Compound & Symmetry & System & Theory & Remark & Result & measured \\
\hline
MoBaAsPO₈ & Cm & - & DFT (PBEsol) & - & maximum atom-resolved spin moment 1.619 Bohr magnetons; enthalpy of mixing ΔH_mix from the C2/m end members BaMoP₂O₈ and BaMoAs₂O₈ 4.634 meV per atom & - \\
ordered HgSe₀.₅S₀.₅ & P4̄m2 & - & DFT (PBEsol) & - & volume 27.2 Å3/atom & - \\
CoTi₃ & Pm3̄m & - & DFT (PBEsol) & - & formation energy per atom -0.02 eV/atom & - \\
B₄C₂TeSe & - & 2D sheet & PET-OMat-S (machine-learned potential) & doubtful: the cell and its end members may not have kept one structure & mixing enthalpy ΔH_mix with respect to B₂CTe and B₂CSe in the same 2D structure -8.657 meV per atom & - \\
Zr₄N₄Cl₃Br & - & Br_Cl× center (site 2 of 2) in a sheet, 36-atom cell & DFT (PBEsol) & - & computed widest DOS gap near the Fermi level E_F 1.781 eV; computed E_gap (HOMO-LUMO) 1.781 eV & - \\
WMoO5 & Amm2 & (010) surface, 5.6 Å film & vdW-DF2 & - & DOS within ~0.2 eV of E_F 0.300 states/eV per atom & - \\
ordered Zr₀.₅Ti₀.₅H & P4̄m2 & V_H× center (next to 4 Ti), 32-atom cell & DFT (LDA) & - & DOS within ~0.4 eV of E_F 0.673 states/eV per atom & - \\
GaInSeTe & Cm & 2D sheet, 3 layers & HSE06@PBE & doubtful & CBM depth below vacuum 4.12 eV & - \\
lonsdaleite (carbon) & P6₃/mmc & (101̄1)-oriented surface, 6.8 Å film, hydrogen-capped & PET-MAD-S 1.6+D3(BJ) (machine-learned potential) & - & E_surf with the bulk solid and H₂ molecules as reference states -0.698 J m⁻² & - \\
Pd5Cu2 & C2/m & (100) surface, 16.4 Å film & DFT (PBE) & - & work function φ 4.88 eV & - \\
SnHfSe₂S₂ & Cm & - & r2SCAN+D3(BJ)-ATM & doubtful: it includes the strain energy of another functional's geometry & enthalpy of mixing ΔH_mix from the P3m1 end members HfSnS₄ and HfSnSe₄ 3.985 meV per atom & - \\
Ta₂LiNaO₆ & R3 & - & DFT (PBEsol) & - & incompressibility 122 GPa & - \\
alpha-Al2O3 & R-3c & (0001) surface, 6.6 Å film & DFT (PBEsol) & doubtful: it includes the strain energy of another functional's geometry & surface energy σ 1.87 J m⁻² & Al2O3 (R-3c): mean surface energy = 1 J/m² (from equilibrium with liquid nickel, sessile drop) \\
LuTe₂ & P4/nmm & V_Lu× center, 24-atom cell & DFT (PBEsol) & - & mean outward NN displacement Δr around the defect 0.013 Å; maximum host-atom displacement Δr_max 0.104 Å & - \\
W3GeSi5 & Fmm2 & Zr substituting for W (next to 1 Ge and 9 Si), 1 in 9 & DFT (PBEsol) & - & substitution energy E_sub -0.07 eV & - \\
HfTiCN & R3m & (112̄0)-oriented surface, 6.3 Å film & PET-MAD-S 1.6 (machine-learned potential) & - & surface energy σ 3.39 J m⁻² & - \\